Computed values

When GdAlO3 (Pnma) is measured, the ordered moment is 6.1 μB (for Gd, below 0.83 of the Néel temperature, neutron diffraction). gadolinium aluminate (GdAlO3) (R-3c, no. 167) was studied in r²SCAN, where its maximum atom-resolved spin moment equals 6.929 μ_B.